At the PBEsol level, GaAl2B3N6 (space group No. 156) shows a heat of formation of -0.87 eV atom⁻¹. At the MACE-MPA-0 (machine-learned potential) level, Hf5N5O2 (space group No. 12) shows a heat of formation of -2.20 eV atom⁻¹.